DFT results

crystal; symmetry; case; method; remark; result
zinc-blende GaAs; F-43m; Mg on Ga's site, in its lowest form at each charge; HSE06 hybrid DFT; -; diagonal component of the isotropic elastic dipole tensor, P11 = P22 = P33 (charge state -1, EF at VBM, positive for lattice expansion) 3.1 eV
nickel monoaluminide (NiAl); Pm-3m; isolated [110] nanowire with a diameter of 0.47 nm, made, 6 atoms per unit cell, composition Al3Ni3; RPBE on rescaled r2SCAN geometries; "functionals differ widely on its moments; its moments gain little, and may vanish with more k-points"; electronic density of states at the Fermi energy, N(EF) 0.778 states/(eV atom)
amorphous organosilica (SiCOH) with a quarter of its siloxane linkages replaced by Si-CH2-Si (represented by Si32C16O48H32); -; reaction Si-C + HCl → Si-Cl + H-C of one molecule with one Si-C bond, via the lowest-energy TS located among the bonds studied; PBE0-D3(BJ) on r2SCAN+rVV10 geometries; "barely checked against measurements; the glass is a bond-switching model; probably about 0.2 eV too low, to judge by coupled cluster on molecules"; ETS − E(lowest state of the molecule beside the bond) 1.46 eV
a-InGaZnO (In:Ga:Zn = 3:2:1); -; "O atom (bonded to 2 In and 1 Ga; to 2 In and 2 Ga without the defect; 3.37 Å from the defect) at interstitial H (charge +1; as a hydroxyl; nearest metals Ga at 2.4 Å, Zn at 2.5 Å, Ga at 3.1 Å, In at 3.2 Å and Zn at 3.7 Å)"; HSE06 on r2SCAN geometries; "such values missed their lab check; a learned potential made the glass"; C_Q(¹⁷O) 3.58 MHz
the reactant complex of the gas-phase oxidative addition MoCl4 + NH3 → MoH(NH2)Cl4; -; triplet; ωB97M-V//ωB97X-D3(BJ); not checked against measurements; H − H(separated reactants) at 298 K -108.7 kJ mol⁻¹
Ir5 cluster adsorbed on clean IrO2(110); -; lowest-lying isomer found, unreacted with the support; GGA-PBEsol; "the same calculation in r2SCAN+rVV10 missed its lab check; may include a change of the surface itself; the thin slab distorts"; "Eb/n relative to isolated adatoms (positive = attractive) 2.03 eV; ΔE for detaching one adatom to infinite separation on the surface 2.77 eV"
SiI2 on Si-terminated Mo5Si3(110); -; -; detailed balance with unit sticking on r2SCAN+rVV10//rev-vdW-DF2; the same calculation in rev-vdW-DF2 missed its lab check on binding energies; "log10 of the desorption rate constant in s⁻¹ at 200 °C -14.9; log10 of the desorption rate constant in s⁻¹ at 300 °C -9.4; log10 of the desorption rate constant in s⁻¹ at 400 °C -5.4"
hydrolysis of the Ge–O bond in the GeO2 cluster model Ge(OGeH3)(OH)2-OGeH3 by H2O in aqueous solution; -; microsolvated by 3 additional waters, in pure water, associative channel; ωB97M-V/C-PCM//B3LYP-D4; this method missed its lab check; "Gibbs free energy of association of the separated reactants into the reactant complex at 25 °C 16.6 kJ mol⁻¹; Gibbs free energy of the first intermediate (adduct) relative to the separated reactants at 25 °C 32.2 kJ mol⁻¹; G(INT2, adduct) − G(separated reactants) at 25 °C 67.5 kJ mol⁻¹; ΔG(INT3, adduct) vs. separated reactants at 25 °C 31.1 kJ mol⁻¹; free energy of the Ge–O bond-breaking transition state TS4 relative to the isolated reactants at 25 °C 36.1 kJ mol⁻¹; Gibbs free energy of the product complex relative to the separated reactants at 25 °C 17.9 kJ mol⁻¹"